{"compound": "α-Al2O3", "space_group": "R-3c", "system": "C on O's site next to Ga on Al's site, in its lowest form at each charge", "method": "DD-r²SCAN", "remark": "the supercell may bias an open shell's anisotropy; not checked against measurements", "minimum principal component of the elastic dipole tensor for q = 0 (positive = expansive) [eV]": 10.3, "middle principal value of the elastic dipole tensor P_ij at q = 0 (positive = expands the crystal) [eV]": 10.5, "elastic dipole tensor, max. principal value (q = 0, > 0 for expansion) [eV]": 20.9}
{"compound": "the aqueous cleavage of the In-N bond of In(OH)2(H2O)-NH2 (a cluster model of InN) by HBr", "system": "3 further explicit waters, etchant at 1 mol/L, its parts already together, a path on which the metal first binds the new group", "method": "r²SCAN-D4/SMD//B3LYP-D4", "remark": "this method missed its lab check; includes the metal's uptake of water; the metal may hold too few waters", "ΔG_RC relative to isolated reactants (T = 25 °C) [kJ/mol]": -65.3, "Gibbs free energy of the intermediate (bond intact, new non-water ligand on the metal) relative to the separated reactants at 25 °C [kJ/mol]": -81.2, "Gibbs free energy change from the separated reactants to the product complex at 25 °C [kJ/mol]": -63.8}
{"compound": "O-site N near the a-SiO2/a-InGaZnO4 interface", "system": "a-SiO2 side, 5.5 Å from interface 1, site with 2 Si nearest neighbors", "method": "HISS", "remark": "one site in one model; the same calculation in HSE06 missed its lab check", "effective U for charge state 0 [eV]": 2.23}
{"compound": "ZrSiO4 with an amorphous structure", "system": "one triplet O2 molecule, at the minimum-energy site of one simulation cell, centre 2.52 Å from the closest atom of the guest-free glass, closest contact O···O = 2.63 Å", "method": "rev-vdW-DF2 on r²SCAN+rVV10 geometries", "remark": "not checked against measurements; a learned potential made the glass; bonds of the glass change; the search can miss sites where the gas takes an electron or reacts", "ΔE_sol (free gas → dissolved state, negative if exothermic) [eV]": 0.26}